## Pb5Zr2Ti3O15 [Pmm2], electrons
r2SCAN + SOC results
Seebeck coefficient S at T = 900 K and doping concentration 1e+18 cm⁻³: -727 uV/K
Seebeck coefficient S at T = 900 K and doping concentration 1e+19 cm⁻³: -528 uV/K
Seebeck coefficient S at T = 900 K and doping concentration 1e+20 cm⁻³: -329 uV/K
Seebeck coefficient S at T = 900 K and doping concentration 1e+21 cm⁻³: -126 uV/K